Task: estimate the HSE06@PBE result for a two-dimensional (2D) nanosheet of orthorhombic Ge2SSe (space group Pmc2_1, #26) (3-layer) (remark: doubtful).
Answer: CBM depth below vacuum 3.2 eV

Task: estimate the HSE06@PBE result for a two-dimensional (2D) nanosheet of hexagonal InTe (space group P6_3/mmc, #194) (2-layer).
Answer: CBM depth below vacuum 3.8 eV

Task: estimate the PBEsol+D3(BJ) result for a sheet of CaCdCl4 (space group C2/m) (2 layers).
Answer: CBM depth below vacuum 4.2 eV

Task: estimate the LDA result for a two-dimensional (2D) nanosheet of InGaSe2 (remark: doubtful).
Answer: CBM depth below vacuum 4.0 eV

Task: estimate the r²SCAN+rVV10 result for a two-dimensional (2D) nanosheet of rhombohedral TiFeI6 (space group R3, #146) (2-layer).
Answer: CBM depth below vacuum 5.2 eV

Task: estimate the HSE06@PBE result for an orthorhombic Ga3PAs2(010) slab (space group Imm2, #44) (t_film = 5.9 Å).
Answer: CBM depth below vacuum 4.6 eV

Q: What does HSE06@PBE give for a two-dimensional (2D) nanosheet of monoclinic SnPtSSe3 (space group Pm, #6) (2-layer) (remark: doubtful: the k-points may have missed a band edge, or a crossing of bands)?
A: The CBM depth below vacuum is 4.5 eV.

Q: What does LDA give for the (11-20) surface of LiAgCl2 (space group R3m) (4.0 Å film)?
A: The CBM depth below vacuum is 3.4 eV.

Task: estimate the LDA result for a two-dimensional (2D) nanosheet of monoclinic HfSSe (space group C2/m, #12) (3-layer).
Answer: CBM depth below vacuum 5.5 eV

Q: What does r2SCAN give for a monoclinic BaThTe4(110) slab (space group C2/m, #12) (t_film = 5.7 Å)?
A: The CBM depth below vacuum is 4.0 eV.

Q: What does HSE06 give for a sheet of Sb2Se3 (space group Pnma) (1 layer)?
A: The CBM depth below vacuum is 4.2 eV.
In the lab, Sb2Se3 (Pnma) shows an electron affinity of 4.15 eV.

Task: estimate the r²SCAN+rVV10 result for a two-dimensional (2D) nanosheet of trigonal Ge2Bi2Se5 (space group P-3m1, #164) (1L nanosheet).
Answer: CBM depth below vacuum 4.8 eV

Q: What does HSE06@PBE give for the (001) surface of monoclinic HfO2 (space group P21/c) (7.9 Å film)?
A: The CBM depth below vacuum is 2.3 eV.
Experiment gives HfO2 (phase not stated) an electron affinity of 2.5 eV.

Task: estimate the HSE06 result for a (111) film of Cs2GeCl6 (about 11 Å thick, with Ag for the outermost Cs).
Answer: CBM depth below vacuum 5.3 eV

Q: What does PBEsol give for a two-dimensional (2D) nanosheet of Sn2ZrPtTe2S2Se4 (remark: doubtful)?
A: The CBM depth below vacuum is 4.9 eV.

Q: What does AM05 give for a trigonal GePb3C3Sn(11-20) slab (space group P3m1, #156) (t_film = 9.9 Å)?
A: The CBM depth below vacuum is 4.3 eV.

Q: What does r2SCAN give for a trigonal GaAl2As2P(11-20) slab (space group P3m1, #156) (t_film = 4.0 Å)?
A: The CBM depth below vacuum is 3.6 eV.

Task: estimate the PBE+D3(BJ) result for a sheet of ZnBi2Se4 (space group R-3m) (1 layer).
Answer: CBM depth below vacuum 4.7 eV

Q: What does PBE give for a trigonal CaMg2Sb2(10-11) slab (space group P-3m1, #164) (t_film = 17.7 Å)?
A: The CBM depth below vacuum is 3.9 eV.

Task: estimate the LDA result for a two-dimensional (2D) nanosheet of monoclinic Sn4Se3S5 (space group Cm, #8) (2-layer) (remark: doubtful).
Answer: CBM depth below vacuum 5.5 eV

Task: estimate the PBEsol result for a zinc blende CdS(110) slab (space group F-43m, #216) (t_film = 10.5 Å).
Answer: CBM depth below vacuum 4.5 eV
When CdS (P63mc) is measured, the electron affinity is 4.5 eV (approximate value).

Q: What does HSE06@PBE give for a rhombohedral LiNbO3(11-20) slab (space group R3c, #161) (t_film = 7.7 Å)?
A: The CBM depth below vacuum is 3.5 eV.
As measured, LiNbO3 (R3c) has an electron affinity of 1.5 eV.

Q: What does r2SCAN give for the (100) surface of Lu4S5O (space group C2) (4.9 Å film)?
A: The CBM depth below vacuum is 3.0 eV.

Q: What does r2SCAN give for the (100) surface of NaAlGe (space group P4/nmm) (4.2 Å film)?
A: The CBM depth below vacuum is 2.9 eV.

Q: What does HSE06@PBE give for a monoclinic Ga2Te3(010) slab (space group Cc, #9) (t_film = 12.9 Å)?
A: The CBM depth below vacuum is 4.1 eV.

Task: estimate the HSE06@PBE result for a monoclinic GeSiO4(001) slab (space group P2_1/c, #14) (t_film = 9.4 Å).
Answer: CBM depth below vacuum 4.0 eV

Q: What does PBE0@PBE give for a CuPt-ordered Ga2PAs(11-20) slab (t_film = 4.0 Å)?
A: The CBM depth below vacuum is 3.0 eV.

Q: What does PBEsol+D3(BJ) give for an alpha-NaAlO2(11-20) slab (t_film = 7.2 Å)?
A: The CBM depth below vacuum is 1.9 eV.

Q: What does PBE+D3(BJ) give for a trigonal Hg3S2Te(11-20) slab (space group P3m1, #156) (t_film = 6.6 Å)?
A: The CBM depth below vacuum is 4.5 eV.

Q: What does HSE06@PBE give for an orthorhombic GeSi3O8(100) slab (space group Cmmm, #65) (t_film = 9.1 Å)?
A: The CBM depth below vacuum is 4.3 eV.

Q: What does HSEsol give for a sphalerite ZnTe(110) slab (t_film = 13.1 Å)?
A: The CBM depth below vacuum is 3.4 eV.
Experimentally, ZnTe (F-43m) has an electron affinity of 3.5 eV (approximate value).

Q: What does PBEsol give for a monoclinic HfTiO4(010) slab (space group Pc, #7) (t_film = 4.7 Å)?
A: The CBM depth below vacuum is 4.0 eV.